With r²SCAN, we obtain for Ta3Nb4W in Pmmm, orthorhombic a formation energy of 0.00 eV/atom. Calculations on ZnCd3S3Se in Amm2, orthorhombic with MACE-MPA-0 (machine-learned potential) yield a formation energy of -0.67 eV/atom. Calculations on Fe3Cu in Pm-3m, cubic with GGA-PBEsol yield a formation energy of 0.14 eV/atom. Calculations on La2MnGa6 in Fm-3m with GGA-PBEsol yield a formation energy of -0.58 eV/atom. Calculations on ordered Sn0.5Si0.4Ge0.1 in R3m, rhombohedral with GGA-PBEsol yield a formation energy of 0.18 eV/atom. With MACE-MPA-0 (machine-learned potential), we obtain for GaAl2InO6 in Pm, monoclinic a formation energy of -2.45 eV/atom. With BLYP, we obtain for Mn2CoNi in P4/mmm, tetragonal (remark: doubtful: it includes the strain energy of another functional's geometry) a formation energy of -0.03 eV/atom. Calculations on SnGe3Se2Te2 in Cm, monoclinic with LDA (remark: doubtful: it includes the strain energy of another functional's geometry) yield a formation energy of -0.17 eV/atom.